At the PBE0-D3(BJ)//ωB97X-D3(BJ) level, the gas-phase dissociative electron attachment e⁻ + PtMe(cod) → Pt(cod) + CH3⁻ (cod: 1,5-cyclooctadiene) (remark: not checked against measurements) shows a thermodynamic threshold (T = 0 K) of 2.78 eV.

At the r2SCAN on r2SCAN+rVV10 geometries level, intact adsorbed SiCl4 on hydroxylated (111)-oriented MgO slab with 13.1 bridged OH groups per nm² (θ = 1.09 nm⁻²) (remark: a bond of the surface opens) shows a change in the vacuum energy level from the adsorbate-free to the adsorbate-covered surface of 3.05 eV.

According to PBEsol on HSE06 geometries, a missing Ti atom (VTi) in rutile titanium dioxide (spin-1 center in the 0 charge state, symmetry close to C1) (remark: the state is in doubt) has a spin population summed over all O atoms of 1.98 electrons and a spin population summed over all Ti atoms of 0.02 electrons.

At the PBE0-D3(BJ) level, gaseous RuBr (remark: spin-orbit coupling is treated only roughly) shows an E(BS doublet) − E(quartet) of 65.2 kJ mol⁻¹.

According to r2SCAN meta-GGA, an O atom (bonded to 3 In; 3.01 Å from the defect) at an O vacancy (charge 0; the missing O was bonded to 2 In and 1 Ga; nearest metals In at 1.7 Å, In at 1.8 Å, Ga at 2.4 Å, In at 3.0 Å and Ga at 3.4 Å) in amorphous indium gallium zinc oxide with an atomic ratio of In:Ga:Zn = 3:2:1 (remark: not checked against measurements; a learned potential made the glass; with the core hole its sign may differ) has an initial-state O 1s core-level binding energy shift relative to the O average in the defect-free film of -0.21 eV and a defect-induced initial-state shift in the O 1s binding energy of the same atom of -0.19 eV.

According to harmonic transition-state theory on r2SCAN+rVV10//rev-vdW-DF2, the reaction SiH2Cl2* → SiH2Cl* + Cl* on Ni/Si-terminated NiSi(111) (remark: the same calculation in rev-vdW-DF2 missed its lab check on barriers; the saddle is mainly another motion than the bond's breaking; further bonds break past the saddle) has a log10(k$_{f}$/s⁻¹) at 200 °C of 9.3, a log10(k$_{f}$/s⁻¹) at 300 °C of 9.8, a log10(k$_{f}$/s⁻¹) at 400 °C of 10.1, a lg(k$_{rev}$/s⁻¹) at 300 °C, site-normalised, unit coverages of -3.1 and a log10 of the reactive uptake coefficient per gas-surface collision at T = 300 °C of -2.6.

At the r2SCAN+rVV10 level, dysprosium-doped wurtzite AlN (8.33% of cation sites) (zero stress, one Al$_{44}$Dy$_{4}$N$_{48}$ special quasirandom structure (SQS), single-domain) (remark: not checked against measurements) shows a C$_{11}$ of 358 GPa, a C$_{12}$ of 141 GPa, a C$_{13}$ of 116 GPa, a C$_{33}$ of 332 GPa and a C$_{44}$ of 109 GPa.

At the detailed balance with unit sticking on r2SCAN+rVV10//rev-vdW-DF2 level, NO adsorbed on Si-terminated CoSi2(111) (remark: the same calculation in rev-vdW-DF2 missed its lab check on binding energies) shows a log10 of the desorption rate constant in s⁻¹ at 200 °C of -0.5, a log10 of the desorption rate constant in s⁻¹ at 300 °C of 2.6 and a log10 of the desorption rate constant in s⁻¹ at 400 °C of 4.7.

At the r2SCAN meta-GGA level, interstitial H in amorphous In-Ga oxide (In:Ga = 1:1) (charge -1, as a hydroxyl whose O is bonded to Ga at 1.92 Å, In at 2.17 Å, with the next O 2.43 Å from H) (remark: a learned potential made the glass; this method's wavenumbers just missed their lab check) shows a harmonic wavenumber of the O–H stretching mode of 3613 cm^-1, an O–H bond length of 0.974 angstrom and a Bader charge of the hydrogen atom of 0.59 e.

At the scalar-relativistic CCSD(T) level, the Br + Ru system (two neutral atoms in free space) (b = 0 trajectory on the lowest electronic state found, as a function of relative translational energy) (remark: not checked against measurements) shows a classical turning point at 1000 eV of 0.639 angstrom and a classical turning point at 3000 eV of 0.4604 angstrom.

According to r2SCAN+rVV10, the reaction PH2C(CH3)3(g) → PHC(CH3)3* + H* (dissociative adsorption) at neighbouring atoms of two dimers in one row (bare Si and bare Si) on unpassivated, adsorbate-free Si(001) surface, 2×1 (2.36 nm² surface cell) (remark: not checked against measurements; the path was followed in a higher electronic state) has a reaction energy relative to the separated reactants of -2.35 eV.

According to PBEsol (partly with r2SCAN force constants) + T-matrix and Boltzmann transport, P replacing Zn (PZn) in ZnO (zinc oxide) (charge state +3, free-carrier scattering neglected, defect concentration 1 × 10²⁰ cm⁻³) (remark: the same calculation in r2SCAN missed its lab check on dopants that give free carriers) has an average inverse relaxation time for phonon-defect scattering at 1.5 THz (mass term only) of 0.24 ns⁻¹, an average inverse relaxation time for phonon-defect scattering at 2 THz (mass term only) of 0.79 ns⁻¹, an average inverse relaxation time for phonon-defect scattering at 3 THz (mass term only) of 8.1 ns⁻¹ and an average inverse relaxation time for phonon-defect scattering at 4 THz (mass term only) of 22 ns⁻¹.

At the binary-encounter-Bethe (BEB) theory on Hartree-Fock orbitals with an ωB97M-V threshold level, gaseous SiMe2(NHtBu) (name: (tert-butylamido)dimethylsilicon) (remark: not checked against measurements) shows a total electron-impact ionization cross section Q$_{ion}$(50 eV) of 20.8 Å², a total electron-impact ionization cross section Q$_{ion}$(70 eV) of 22.0 Å², a total electron-impact ionization cross section Q$_{ion}$(100 eV) of 21.3 Å², a total electron-impact ionization cross section Q$_{ion}$(200 eV) of 16.7 Å², a total electron-impact ionization cross section Q$_{ion}$(500 eV) of 9.70 Å² and a total electron-impact ionization cross section Q$_{ion}$(1000 eV) of 5.85 Å².

According to harmonic transition-state theory on r2SCAN+rVV10//rev-vdW-DF2, the reaction SiCl3I* → SiCl3* + I* on Si-terminated C54-TiSi2(111) (remark: the same calculation in rev-vdW-DF2 missed its lab check on barriers) has a log10(k$_{f}$/s⁻¹) at 200 °C of 9.1, a log10(k$_{f}$/s⁻¹) at 300 °C of 9.7, a log10(k$_{f}$/s⁻¹) at 400 °C of 10.1, a lg(k$_{rev}$/s⁻¹) at 300 °C, site-normalised, unit coverages of 0.4 and a log10 of the reactive uptake coefficient per gas-surface collision at T = 300 °C of -3.4.

According to PBE0-D4//rev-vdW-DF2, solid Sc(C5HMe4)2(allyl) (C5HMe4 has SMILES Cc1c(C)c(C)[cH-]c1C) (molecular crystal, space group P21/c, 4 formula units per primitive cell) (remark: the same calculation in rev-vdW-DF2 missed its lab check on differences between like compounds) has an E$_{sub}$ (no ZPE or thermal corrections) of 104.8 kJ mol⁻¹, a molar enthalpy of sublimation at T = 298 K, taken as the electronic sublimation energy minus 2RT of 99.9 kJ mol⁻¹ and a ΔE$_{disp}$ (D4 part of the static sublimation energy) of 122.3 kJ mol⁻¹.

At the rev-vdW-DF2 level, the reaction CH2NH2* → CH2NH* + H* on Si-terminated ZrSi2(021) (axes c < a < b) (remark: not checked against measurements) shows an energy change of the surface reaction, each species adsorbed on its own of 0.05 eV.

At the LAK level, interstitial H in a stack of monoclinic HfO2(010) between Mo(110) electrodes with 5.6 more O per nm² (depth in electrode 3.3 Å (from interface 1), sheet density 9.4×10¹³ cm⁻²) (remark: one site in one model; not checked against measurements) shows a formation energy at the Fermi energy of the electrode, using the H$_{2}$ molecule as the chemical potential reference of 0.49 eV.

At the PBE0-D3(BJ)//ωB97X-D3(BJ) level, gaseous WO2Br⁻ (singlet, anion of: bromodioxotungsten) shows a singlet–triplet electronic energy gap (E$_{T}$ − E$_{S}$) of 0.27 eV.

According to HSE06+D3(BJ)//r2SCAN+rVV10, Mo_2 on H-terminated α-cristobalite SiO$_{2}$(101) (Si-H density 4.9 nm⁻²) (unreacted on the surface) (remark: the same calculation in r2SCAN+rVV10 missed its lab check; rests on an intact structure that is metastable against reacting with the surface) has an energy of the heaped or upright form less the flat-lying form of 0.09 eV.

According to r2SCAN+rVV10, the reaction HfCp(NMe2)3 → C11H22HfN3* + H* (by C-H scission; HfCp(NMe2)3 = (cyclopentadienyl)tris(dimethylamido)hafnium) at a full inhibitor layer of pyridine (bound by pyridine → C5H4N* + ½ H2; 4.7 per nm²) on clean W(110) surface (1.48 nm² supercell) (remark: not checked against measurements; a product has no bond to the surface, and might desorb) has a reaction energy before product desorption, relative to the separated reactants of 0.70 eV.

At the RPBE ΔSCF on r2SCAN+rVV10 geometries level, an N atom (bonded to 2 H and N, and to Ti of the surface; one of 2 alike) of intact adsorbed N2H4 on clean TiN(100) slab (θ = 0.86 nm⁻²) (remark: not checked against measurements) shows a vacuum-referenced N 1s binding-energy shift (work function of the adsorbate-free surface added) vs. gas-phase N$_{2}$H$_{4}$ (N bonded to 2 H and N) of -1.86 eV.

At the harmonic transition-state theory on RPBE//rev-vdW-DF2 level, the reaction CH3CHCH2* → CH2CHCH2* + H* on Si-terminated IrSi(011) (axes b < a < c) shows a log10(k$_{f}$/s⁻¹) at 200 °C of 8.7, a log10(k$_{f}$/s⁻¹) at 300 °C of 9.6, a log10(k$_{f}$/s⁻¹) at 400 °C of 10.2, a lg(k$_{rev}$/s⁻¹) at 300 °C, site-normalised, unit coverages of 8.1 and a log10 of the reactive uptake coefficient per gas-surface collision at T = 300 °C of -6.8.

At the PBE0-D3(BJ)//ωB97X-D3(BJ) level, the gas-phase reaction e + Cu(NH$_{2}$) → Cu⁺ + NH$_{2}$ + 2e (remark: not checked against measurements) shows a thermodynamic threshold (T = 0 K) of 10.38 eV.

At the ωB97M-V/C-PCM//B3LYP-D4 level, hydrolytic Si–N scission mediated by aqueous H$_{3}$PO$_{4}$ in a Si(NH$_{2}$)$_{3}$-NHSiF$_{3}$ cluster representing silicon nitride (plus 3 explicit H2O, etchant conc. 1 M, proceeding associatively) (remark: this method missed its lab check) shows a ΔG(separated reactants → reactant complex) at 25 °C of 10.0 kJ mol⁻¹, a free energy of the Si–O bond-forming transition state TS1 relative to the isolated reactants at 25 °C of 24.9 kJ mol⁻¹, a free energy of intermediate 1 (adduct) at 25 °C with respect to the separated reactants of 13.6 kJ mol⁻¹, a ΔG(separated reactants → adduct Int2) at 25 °C of 23.0 kJ mol⁻¹, a ΔG(INT3, adduct) vs. separated reactants at 25 °C of -31.9 kJ mol⁻¹ and a free energy of the adduct INT4 relative to the isolated reactants at 25 °C of 29.7 kJ mol⁻¹.